Simulation summary

Crystal  Space group  System  Functional  Result
potassium hexafluoroplatinate(IV)  #164  Rb replacing K, substitution level 1/12  PET-OMAD-S (machine-learned potential)  substitutional energy 0.00 eV
In₂Ga₂P₃Bi  Cm, no. 8  (010) face, slab thickness = 4.1 Å  LDA  EA 3.84 eV
VSb₂  I4/mcm, no. 140  (101) face, slab thickness = 8.4 Å  PBEsol  average nearest-neighbor distance 2.610 angstrom; distance between the top and bottom atomic planes of the slab 7.101 angstrom; closest atom–atom distance 2.438 angstrom
Ta₂NbN₃  P6̄2m, no. 189  (101̄0) face, slab thickness = 9.0 Å  PBEsol  average nearest-neighbor distance 2.029 angstrom; distance between the top and bottom atomic planes of the slab 8.054 angstrom; closest atom–atom distance 1.961 angstrom
Nb₄Si₃C  Pm3̄m, no. 221  -  PBE  average volume per atom 15.6 Å³/atom
NaMgBO₃  C2/c, no. 15  Pb incorporated on the Na sublattice (Pb_Na), substitution level 1/6  r2SCAN  substitutional energy 4.17 eV
MoPt2-type VPt₂  -  -  PBEsol  density of states within about 0.2 eV of the Fermi energy 0.712 states/eV per atom; mean Fermi velocity ⟨vF⟩ 4.496 10⁵ m/s
TiSiO4  Cmmm  (100) surface, 12.5 Å film  PBEsol  average nearest-neighbor distance 1.781 angstrom; distance between the top and bottom atomic planes of the slab 12.05 angstrom; closest atom–atom distance 1.679 angstrom
SnSiGe2  Cm  -  PET-OMAD-S (machine-learned potential)  transverse sound velocity vt of the polycrystalline aggregate 2.580 km s⁻¹; Debye temperature ΘD from the average sound velocity 294.2 K
TiN  P6₃/mmc, no. 194  Cl incorporated on the N sublattice (Cl_N), substitution level 1/18  PBEsol  substitutional energy 4.12 eV
Ti₂AuCu  P4mm, no. 99  -  PBEsol  Debye temperature ΘD from the average sound velocity 360.4 K
Li2Si  R-3m  neutral Li interstitial, 24-atom cell  PBEsol  largest displacement of a host atom 0.144 angstrom